- an extra Co atom in amorphous Ge2As3Se5, mean over cells' lowest sites: r²SCAN+rVV10 on r²SCAN geometries (remark: not checked against measurements; a learned potential made the glass; the guest binds to a flaw of the glass in some cells; charge or spin leaves the guest in some cells; inside a band) ε(2+/3+) − Ev -0.52 eV
- a parallel bilayer of GaSe-type AlSe on ZrS2 in AbC BccB stacking, sites lettered from the bottom, anions in capitals, strained to a common lattice: rev-vdW-DF2 (remark: not checked against measurements; sensitive to the choice of valence shells) energy relative to AbC AbbA stacking 16.66 meV per unit cell, vertical distance between the nearest atomic planes of adjacent layers 3.162 Å